{"compound": "Fr2PbBi2", "space_group": "C2/m", "method": "r2SCAN+rVV10", "D(E_F) [per eV per atom]": 0.055}
{"compound": "CrFeCuO4", "space_group": "#91", "method": "r2SCAN+U", "net magnetization [μB/atom]": 1.0}
{"compound": "SrAl2Cm2O7", "space_group": "I4/mmm", "method": "DFT-r2SCAN", "electron effective mass m_n* (density of states) [mₑ]": 1.4, "CB effective density of states at 300 K [per cm³]": 4.3e+19, "gap to the next-higher conduction band in the same spin channel [eV]": 0.34, "hole eff. mass [mₑ]": 2.7, "m*_DOS,h [mₑ]": 7.0, "300 K effective density of valence-band states N_V [per cm³]": 4.7e+20}
{"compound": "Au2CaF8", "space_group": "#58", "method": "DFT-r2SCAN", "Bader volume averaged over Ca sites [Å³]": 11.9, "Bader volume averaged over Au sites [Å³]": 18.6, "Bader volume averaged over F sites [Å³]": 15.1}
{"compound": "Ta2SnTe4", "space_group": "#14", "method": "r2SCAN+rVV10", "bulk modulus K [GPa]": 38}
{"compound": "GaRuCrHf", "space_group": "#216", "method": "DFT-r2SCAN", "magnetisation μ_0M [T]": 0.57, "spin polarisation P(E_F) [%]": 100}
{"compound": "PtYCsTe3", "space_group": "#11", "method": "r2SCAN+rVV10", "Cs 5p orbital occupancy per atom": 6.0, "band center ε_5p − E_F of occupied Cs states [eV]": -9.63, "Y 4d orbital occupancy per atom": 2.0, "Pt 5d orbital occupancy per atom": 8.9, "band center ε_5d − E_F of occupied Pt states [eV]": -4.00, "Te 5s orbital occupancy per atom": 1.8}
{"compound": "Ir4RhFe", "space_group": "#47", "method": "DFT-r2SCAN", "shear elastic modulus [GPa]": 170, "Young's modulus [GPa]": 433, "Poisson's ratio σ": 0.27, "mass density [g/cm3]": 18.6, "inverse volume compressibility [GPa]": 315, "Ranganathan–Ostoja-Starzewski anisotropy index": 0.41}